Simulation summary

- ScB7N8 (space group Cm): PBE+D3(BJ) (remark: doubtful) mean electron mass 2.97 m_e
- Ti3Hf2CrN6 (space group P-6): DFT (PBE) density of states within about 0.4 eV of the Fermi level 0.503 states/eV per atom
- V2Te2P, nanosheet: DFT (PBEsol) work function 4.53 eV
- HfZrS4 (space group P3m1): r²SCAN+rVV10 hole mass (harmonic mean over directions) 0.815 m_e
- Co-Fe compound CoFe (space group Imma): DFT (PBEsol) density 8.943 g/cm³, mean distance to the nearest neighbour 2.461 Å, lattice constant a 4.922 Å, lattice constant b 7.039 Å, lattice constant c 4.921 Å; vs lab value: CoFe (wairauite, Pm-3m): density 8.23 g/cm³ (calculated from X-ray cell)
- La2HfN2S2 (space group P-6m2): DFT (r2SCAN) volume 20.2 Å³/atom
- magnesium tin oxide (MgSnO2) (space group P4mm), at the lattice parameters of CdSnO2: LDA (VWN) mean electron mass 0.53 m_e
- β-moly disilicide: DFT (PBE) lattice constant a 4.617 Å, lattice constant c 6.613 Å, density 6.206 g/cm³, mean distance to the nearest neighbour 2.571 Å, shortest distance from Si to its first shell of neighbours 2.565 Å, longest distance from Si to its first shell of neighbours 2.687 Å; vs lab value: a = 4.596, c = 6.55 Å (β, CrSi2 type), density 6.32 g/cm³ (β, CrSi2 type)
- yttrium scandium indium nitride (YSc3InN5) (space group Imm2): SCAN hole mass (harmonic mean over directions) 0.458 m_e
- Ta2W3CN4 (space group Amm2): DFT (PBEsol) density of states within about 0.2 eV of the Fermi level 0.326 states/eV per atom
- MgZnSi2N4 (space group Pc), +2.4% uniaxial strain along [010], other dimensions held: DFT (PBEsol) mean distance to the nearest neighbour 1.835 Å, shortest distance from N to its first shell of neighbours 1.749 Å, longest distance from N to its first shell of neighbours 1.788 Å
- hafnium tin oxide (HfSn3O6) (space group P4/mmm): DFT (PBE) calculated band gap 1.83 eV
- ZrSi3O8 (space group P3), -0.8% axial strain in the [0001] direction: rigid-ion Morse (force field) volume 18.8 Å³/atom
- yttrium iron boride (YFe2B2) (space group I4/mmm), -3% (100) biaxial strain: DFT-LDA net moment 0.26 μB/atom
- Bi2Te2S, nanosheet, +2% equibiaxial in-plane strain: PBE0@PBE electron affinity 4.46 eV
- vanadium aluminum nitride (V3Al2N) (space group P4132): DFT (r2SCAN) lattice constant a 6.593 Å, density 5.118 g/cm³, mean distance to the nearest neighbour 2.186 Å, shortest distance from Al to its first shell of neighbours 2.441 Å, longest distance from Al to its first shell of neighbours 2.816 Å